| crystal | symmetry | case | theory | shortest helium-zirconium distance [Å] | shortest helium-silicon distance [Å] | distance from He to the nearest ideal Zr lattice site [Å] | helium hopping distance [Å] |
|---|---|---|---|---|---|---|---|
| ZrSi₂ | Cmcm, orthorhombic | diffusion of interstitial He, highest-lying saddle-point configuration for helium migration in the [001] direction, with 2 Zr and 4 Si beside the migrating atom | DFT-r2SCAN | 1.97 | 2.31 | 1.82 | 1.66 |